Q: What does WC give for Si3Ge2C3 (Cmm2) (remark: doubtful: it includes the strain energy of another functional's geometry)?
A: The energy of mixing from Si5C3 and Ge5C3 in the P-43m structure is 26.78 meV/atom.